At the r2SCAN-D4//ωB97X-D3(BJ) level, the homogeneous gas-phase protolytic reaction between Co(CH$_{2}$CHCH$_{2}$)(CO)$_{3}$ and HCl producing CoCl(CO)$_{3}$ and CH$_{3}$CHCH$_{2}$ (remark: the same calculation in ωB97M-V missed its lab check on activation energies; part of the path wasn't followed, so the barrier may be higher) shows an activation enthalpy ΔH‡ at 298 K for the singlet pathway from isolated reactants of 54.8 kJ mol⁻¹.

At the r2SCAN+rVV10 level, a free-standing (010) slab of monoclinic (P21/c) HfO$_{2}$ with 8 cation layers (nothing adsorbed on either face) (remark: not checked against measurements) shows a bond length averaged over cation layer 1 as counted from each of the two surfaces of 2.078 Å, a bond length averaged over cation layer 2 as counted from each of the two surfaces of 2.128 Å, a bond length averaged over cation layer 3 as counted from each of the two surfaces of 2.121 Å and a bond length averaged over cation layer 4 as counted from each of the two surfaces of 2.123 Å.

According to r2SCAN+rVV10//rev-vdW-DF2, the reaction Ru(tmm)(CO)3* → Ru(tmm)(CO)2* + CO* on Ru(0001) precovered with 7.5 NH per nm² (1.59 nm² cell, tmm: trimethylenemethane) (remark: the same calculation in rev-vdW-DF2 missed its lab check on clean surfaces' barriers; the barrier may be too high, as the path starts above the reactants' lowest state; an earlier saddle may be higher; the clean surface's value is doubtful) has an E$_{TS}$(covered) − E$_{TS}$(clean), both relative to the gas phase of 1.00 eV.

At the harmonic transition-state theory on r2SCAN+rVV10//rev-vdW-DF2 level, the reaction Ni(EtCp)2* + O* → Ni(cyclo[C(CHCH3)CHCHCHCH])(EtCp)* + OH* on Ni(111) (remark: the same calculation in rev-vdW-DF2 missed its lab check on barriers; the barrier may be too low, as DFT didn't follow the whole path) shows a log10 of the forward reaction rate per site in s⁻¹ at unit coverages and 200 °C of 5.3, a log10 of the forward reaction rate per site in s⁻¹ at unit coverages and 300 °C of 6.6 and a log10 of the forward reaction rate per site in s⁻¹ at unit coverages and 400 °C of 7.5.

According to r2SCAN on HSE06 geometries, Al on Ga's site next to a vacancy of Ga in beta-Ga2O3 [C2/m] (charge -1, spin 1, on the Ga site with 4 O at a mean 1.84 Å and the Ga site with 4 O at a mean 1.84 Å, about C2h symmetry, nucleus: Ga with 4 O at 1.82 to 1.86 Å, 4.28 Å from the atom with the most spin, mean of 2 alike) (remark: the isotropic part lacks core polarization; in a test radical the isotropic part was over 25% off the all-electron value) has an A$_{iso}$(⁶⁹Ga) of -2.90 MHz and a b(⁶⁹Ga) (axial hf term, A∥ = a + 2b) of 0.21 MHz.

At the RPBE on rescaled rev-vdW-DF2 geometries level, one silicon atom incorporated at the niobium lattice site 4.1 Å below the NbSi$_{2}$ (10$\bar{1}$2) surface terminated by silicon (remark: the same calculation in rev-vdW-DF2 missed its lab check on pure metals) shows an E$_{sub}$ (Si replacing Nb, solid Si and Nb as references) of 3.96 eV.

At the ωB97M-V//ωB97X-D3(BJ) level, H⁻ formation from (CF$_{3}$)$_{2}$C=CH$_{2}$ by gas-phase DEA with (CF$_{3}$)$_{2}$CCH as the neutral co-product (parent molecule: hexafluoroisobutene) (remark: not checked against measurements) shows a 0 K thermochemical threshold energy of 4.12 eV.

According to PBE0-D3(BJ), gaseous Zr(NH2)(NMe2)3 has a dipole moment of 0.42 D, an energy of the highest-lying occupied molecular orbital of -5.82 eV, a calculated E$_{LUMO}$ − E$_{HOMO}$ of 5.48 eV, a zero-point vibrational correction of 702.2 kJ mol⁻¹, an entropy at 298 K and standard pressure of 582 J/(mol K) and a harmonic wavenumber of the most intense infrared absorption of 2962 cm-1.